VSr2S4 [No. 11] | r2SCAN+rVV10 | energy above hull 51 meV/atom | cohesive energy 4.85 eV/atom | density 3.41 g/cm³
FeCuO [No. 129] | r2SCAN | mean spins with what they induce (Fe) 4 μB
GaPt3Ca2 [No. 166] | r2SCAN | reflectance (450 nm) 52 % | reflectance (550 nm) 65 % | reflectance (633 nm) 68 % | reflectance (650 nm) 68 %
CuCaSrO3 [No. 12] | r2SCAN shifted to the HSE06 gap | calculated onset above band gap 0.35 eV | onset of direct absorption at 10 per μm 3.53 eV | direct absorption at 589 nm 0.00 per μm | efficiency of an ideal solar cell 0.5 μm thick by direct absorption 1.1 %
PdCoCl4 [No. 15] | r2SCAN+U+rVV10 | electrons per atom (filled shells, Co 3d) 7.2 | band centre from the valence band top (filled shells, Co 3d) -3.62 eV | electrons per atom (filled shells, Pd 4d) 8.8 | band centre from the valence band top (filled shells, Pd 4d) -1.78 eV | electrons per atom (filled shells, Cl 3p) 5.4 | band centre from the valence band top (filled shells, Cl 3p) -3.03 eV
GaZnPt6 [No. 123] | r2SCAN | plasma frequency 5.47 eV | rms Fermi velocity 4.73 ×10⁵ m/s | resistivity times mean free path 8.43 ×10⁻¹⁶ Ω m² | lowest plasma frequency 5.35 eV | highest plasma frequency 5.53 eV | resistivity times mean free path along best axis 8.23 ×10⁻¹⁶ Ω m²
CsRb3K4I8 [R-3m] | r2SCAN+rVV10 | quadrupole coupling size (Rb) 2.75 MHz | highest NQR line (Rb) 1.44 MHz
RuNiMo [No. 63] | r2SCAN | volume 13.1 Å³/atom
LuNa3Si2O7 [No. 176] | r2SCAN | distance to the next valence band 0.00 eV
TcNbO4 [No. 109] | r2SCAN | electron density of states mass 8.9 m_e | effective density of conduction states at 300 K 6.7e+20 per cm³ | distance to the next conduction band of its spin 0.00 eV | hole mass 1.3 m_e | hole density of states mass 4.7 m_e | effective density of valence states at 300 K 2.6e+20 per cm³
Bi2NaSb3O11 [No. 201] | r2SCAN + spin-orbit coupling | valence spin splitting 0.00 meV | valence spin splitting coefficient α 0.00 eV Å | conduction spin splitting 0.00 meV | conduction spin splitting coefficient α 0.00 eV Å
Hg3(SO4)2(OH)2·H2O [No. 15] | r2SCAN+rVV10 shifted to the HSE06 gap | onset of direct absorption at 1 per μm 4.48 eV | calculated onset above band gap 0.91 eV | onset of direct absorption at 10 per μm 5.49 eV | direct absorption at 589 nm 0.00 per μm | efficiency of an ideal solar cell 0.5 μm thick by direct absorption 0.0 %
OsKOF4 [No. 12] | r2SCAN | electron density of states mass 14 m_e | effective density of conduction states at 300 K 1.3e+21 per cm³ | distance to the next conduction band of its spin 0.11 eV | hole mass 0.71 m_e | hole density of states mass 7.0 m_e | effective density of valence states at 300 K 4.6e+20 per cm³
Ni3IrGe2 [Pmc21] | r2SCAN | unscreened plasma energy of free electrons 2.67 eV | least unscreened plasma energy over polarisations 1.90 eV | lowest plasmon 21.78 eV | sunlight absorbed by an opaque piece 44 % | daylight through a 10 nm film 24 % | width of hyperbolic range 0.00 eV
Rb2PaUO6 [P4/mmm] | HSE06 | calculated least direct gap 3.81 eV
Rb2Hg2IrO6 [P-1] | r2SCAN | electron density of states mass 6.0 m_e | effective density of conduction states at 300 K 3.7e+20 per cm³ | distance to the next conduction band of its spin 0.36 eV | hole mass 6.7 m_e | hole density of states mass 7.3 m_e | effective density of valence states at 300 K 4.9e+20 per cm³
GaSiO3 [No. 162] | GW (G₀W₀@r2SCAN) | calculated band gap 6.63 eV
Bi5HfY3 [No. 193] | r2SCAN+rVV10 | permittivity at 633 nm (ε1) 9.4 | permittivity at 633 nm (ε2) 25
Y3Ga5 [Cmcm] | r2SCAN | width of hyperbolic range 0.00 eV | mean interband ε2 from 800 to 2500 nm 38
Sm2PrRb3Se6 [No. 12] | r2SCAN+rVV10 | volume 31.8 Å³/atom
ordered In0.8Ga0.2I [No. 87] | r2SCAN+rVV10 | mean Bader basin volume (In) 31.9 Å³ | mean Bader basin volume (Ga) 25.4 Å³ | mean Bader basin volume (I) 48.2 Å³
ZnV4C2Sb [No. 187] | r2SCAN | volume 12.8 Å³/atom
Rb3CaAs2O8 [No. 12] | r2SCAN | electron effective mass 4.70 m_e
Np3AgTl2S8 [No. 8] | r2SCAN+rVV10 | field gradient Vzz (Ag) -1.97 ×10²¹ V/m² | field gradient's asymmetry (Ag) 0.33
Pd4La2GeAs3 [No. 115] | r2SCAN | nearest neighbours (Pd–As) 2.47 Å | nearest neighbours (Pd–Ge) 2.53 Å | nearest neighbours (La–As) 3.32 Å
NiNb2Se4S2 [No. 12] | r2SCAN+rVV10 | states at the Fermi level 0.16 per eV per atom
Pd6VHf [No. 123] | r2SCAN | electrons per atom (filled shells, Hf 5d) 2.7 | band centre from the Fermi level (filled shells, Hf 5d) -3.37 eV | electrons per atom (filled shells, V 3d) 3.6 | band centre from the Fermi level (filled shells, V 3d) -1.81 eV | electrons per atom (filled shells, Pd 4d) 9.3 | band centre from the Fermi level (filled shells, Pd 4d) -3.20 eV
CuRhMgSc [No. 216] | r2SCAN | absorption of a small sphere in water (400 to 700 nm) 24 μm²/μm³ | absorption of a small sphere in water (700 to 1350 nm) 5.5 μm²/μm³
InN3H9Cl3 [No. 2] | r2SCAN+rVV10 | mean Bader charge (In) 1.81 e | mean Bader charge (N) -1.20 e | mean Bader charge (H) 0.44 e | mean Bader charge (Cl) -0.72 e
GdO2H2Cl [No. 11] | r2SCAN shifted to the HSE06 gap | onset of direct absorption at 1 per μm 6.46 eV | calculated onset above band gap 0.09 eV | onset of direct absorption at 10 per μm 6.80 eV | direct absorption at 589 nm 0.00 per μm | efficiency of an ideal solar cell 0.5 μm thick by direct absorption 0.0 %
CuLi5Se3 [No. 15] | HSE06 | calculated band gap 2.95 eV
NpNaCl6 [No. 12] | r2SCAN+rVV10 | energy above hull 23 meV/atom | cohesive energy 3.67 eV/atom | density 3.48 g/cm³ | formation energy with spin-orbit coupling -1.940 eV/atom